free-standing (011) slab of polar orthorhombic (Pca21) HfO2 with 8 cation layers, polar along c, each face carrying 2 H2O per 37 Å² cell, with 1 H⁺ fewer on the positive face and 1 more on the negative face | one-shot HSE06 on r2SCAN+rVV10 orbitals and geometries (remark: not checked against measurements) | surface energy σ (mean of both faces, relative to the crystal and free H2O at 0 K) 0.27 J/m2 | energy with respect to the bulk monoclinic (P21/c) phase and isolated H2O at 0 K 151.4 meV per cation | energy of the uncleaved crystal above the bulk monoclinic phase (space group P21/c) 71.9 meV per cation
free-standing (010) slab of polar orthorhombic (Pca21) ZrO2 with 6 cation layers, polar axis [001], F-substituted surfaces, 2 O per 27 Å² on each face exchanged for 2 F apiece | r2SCAN on r2SCAN+rVV10 geometries (remark: not checked against measurements; it may have no barrier to the lower form; only metastable) | surface energy σ (mean of both faces, relative to the crystal and free HF and H2O at 0 K) -1.14 J/m2 | excess energy over the bulk monoclinic (P21/c) polymorph and free HF and H2O molecules at 0 K -268.6 meV per cation | surface reaction energy for HF on the bare film, per O swapped for 2 F with H2O eliminated (negative if downhill) -2.514 eV | magnitude of the vacuum-level offset between the two faces 1.82 eV
a free-standing (101) film of 12 cation layers cut from monoclinic (P21/c) Hf0.5Zr0.5O2, Hf and Zr in alternate planes, bare | one-shot HSE06 on r2SCAN+rVV10 orbitals and geometries (remark: not checked against measurements) | surface energy σ (mean of both faces) 1.63 J/m2 | relative energy with the bulk monoclinic (P21/c) phase set to zero 349.3 meV per cation
unsupported (110) nanosheet of 12 cation layers taken from cubic rock-salt ZnO (Fm-3m), clean slab | PBEsol on r2SCAN+rVV10 geometries (remark: not checked against measurements) | surface energy σ (mean of both faces) 1.61 J/m2 | energy referenced to the bulk hexagonal wurtzite (P63mc) crystal 441.0 meV per cation | energy of the crystal that it was cut from relative to the bulk wurtzite (P63mc) phase 226.5 meV per cation | magnitude of the vacuum-level offset between the two faces 0.00 eV